Computed values

Fe4LaO12Sr3 (space group Im-3m), neutral oxygen vacancy, 40-atom simulation cell, with respect to the elemental phases by HSE06 (remark: doubtful: it includes the strain energy of another functional's geometry) => E_form 0.53 eV
Ir3Si7 (space group Im-3m), neutral silicon vacancy (next to 3 Ir and 1 Si), 40-site supercell, μ_Ir at the Ir-rich limit by r2SCAN => E_form 1.37 eV
Mg2ScCu (space group P4mm), neutral Cu vacancy, 32-atom cell, from the pure elements by HSE06 (remark: doubtful: it includes the strain energy of another functional's geometry) => E_form 1.13 eV
C4Hf2TaV (space group R-3m), neutral vanadium vacancy, 32-atom simulation cell, with respect to the elemental phases by AM05 (remark: doubtful: it includes the strain energy of another functional's geometry) => E_form 6.86 eV
AlCu2InNi2Ti2 (space group P-4m2), neutral titanium vacancy (8-fold site), 32-atom simulation cell, with respect to the elemental phases by SG4 (remark: doubtful: it includes the strain energy of another functional's geometry) => E_form 2.02 eV
Cs4SSe (space group R-3m), neutral cesium vacancy (10-fold site), 24-atom simulation cell, with respect to the elemental phases by PBEsol => E_form 2.44 eV
Ga2ZnZr (space group P4/mmm), neutral zirconium vacancy, 32-atom simulation cell, with respect to the elemental phases by PET-OMat-S (machine-learned potential) => E_form 2.23 eV
V2CGe (space group R3m), neutral V vacancy (site 1 of 2), 28-atom cell, from the pure elements by TM (remark: doubtful: it includes the strain energy of another functional's geometry) => E_form 3.11 eV
Al4AsIn2Sb5 (space group P1), neutral aluminum vacancy (site 4 of 4), 24-atom simulation cell, with respect to the elemental phases by PBEsol (remark: doubtful) => E_form 2.02 eV
As6Ga4In3P (space group R3m), neutral antisite gallium on the indium sublattice (site 1 of 3), 42-atom simulation cell, with respect to the elemental phases by r2SCAN => E_form -0.33 eV
S2Se4Zr3, neutral selenium vacancy (site 2 of 2) in a sheet, 27-atom simulation cell, with respect to the elemental phases by LDA (remark: doubtful: it includes the strain energy of another functional's geometry) => E_form 2.58 eV
MoS3TeW (space group R3m), neutral sulfur vacancy (site 3 of 3), 24-atom simulation cell, with respect to the elemental phases by HSE06 (remark: doubtful: it includes the strain energy of another functional's geometry) => E_form 3.62 eV
Ba4SrSn3O12 (space group Im-3m), neutral Sn vacancy, 40-atom cell, from the pure elements by SevenNet-0 (machine-learned potential) => E_form 10.52 eV
Pt5SSe4Te5 (space group P3m1), neutral copper interstitial defect, 45-atom simulation cell, with respect to the elemental phases by PET-OMat-S (machine-learned potential) (remark: doubtful: it includes the strain energy of another functional's geometry) => E_form 1.02 eV
Pd4Sb4Sr3 (space group Pmmm), neutral antisite palladium on the antimony sublattice (10-fold site), 33-atom simulation cell, with respect to the elemental phases by PBEsol => E_form 1.62 eV
GeO5SnSr (space group C2/c), neutral hydrogen interstitial defect, 32-atom simulation cell, with respect to the elemental phases by SCAN+rVV10 (remark: doubtful: it includes the strain energy of another functional's geometry) => E_form 1.63 eV